Computed values

Calculations on AsPS3 (P21/c) with HSE06@PBE yield a calculated direct gap Eg,dir of 2.870 eV. With PET-OMat-S (machine-learned potential), we obtain for platinum nickel silicide (Pt5NiSi3) (Amm2) a ΔHf of -0.60 eV/atom. With revPBE+D3(BJ), we obtain for indium gallium aluminum phosphide (InGa5Al2P8) (I-4) (remark: doubtful: it includes the strain energy of another functional's geometry) an E_mix (ref. In3AlP4 and Ga3AlP4, both I-42m) of 7.018 meV per atom. Calculations on a Pb atom occupying a Ga lattice site (site 2 of 4) in In4Ga4SSe7 (Pm) (x_Pb = 25%) with DFT-LDA yield a calculated E_LUMO − E_HOMO of 0.000 eV. With r²SCAN+rVV10, we obtain for neutral antisite Si on the Pd sublattice (11-fold site) in Pd6GeSi2 (P3) (27-atom supercell, elemental reference states) (remark: doubtful: it includes the strain energy of another functional's geometry) a defect formation energy of 2.23 eV. Calculations on aluminum gallium arsenide (AlGa3As4) (Cm) with DFT (PBE) yield an a-axis lattice constant of 7.032 Å, a unit-cell parameter b of 4.066 Å, a c-axis length of 13.46 Å, a volumetric mass density of 4.696 g cm⁻³, a mean nearest-neighbor separation of 2.485 Å and a mean interatomic distance between aluminum and its 4 nearest neighbouring atoms of 2.482 Å. Calculations on a (110)-oriented In2PAs surface (I-42d) (d_slab = 6.3 Å) with DFT (PBEsol) yield a valence band maximum below the vacuum level of 5.05 eV. Calculations on the (001) surface of GeSiO4 (P21/c) (9.4 Å film) with DFT (PBE) yield a calculated Eg of 2.64 eV.